Calculated properties

- RhSn2 (Fm-3m, No. 225): DFT-PBEsol electrical resistivity at 300 K 13.5 μΩ·cm
- Sc4In3GaO12 (P-1): DFT-r2SCAN (remark: without LO-TO splitting) maximum zone-center phonon frequency (no LO-TO splitting) 673 1/cm
- In2AlNAs2 (P3m1, No. 156): DFT-PBEsol V/N 21.8 A^3/atom
- NaBaSrO6I (F-43m, No. 216): DFT-PBEsol heat of formation -1.90 eV/atom
- La5Ag (P4/mmm): optB88-vdW (remark: without LO-TO splitting) maximum zone-center phonon frequency (no LO-TO splitting) 101 1/cm
- Cs2TlCl3 (Immm): DFT-PBEsol incompressibility 17 GPa
- Ta8Hg (I4/mmm): PET-MAD-S 1.6 (machine-learned potential) frequency of the lowest Γ-point optical mode (negative values denote imaginary frequencies) 54.59 1/cm
- Mg3ZnO4 (P-6m2, No. 187), at 3 GPa: LAK V/N 11.0 A^3/atom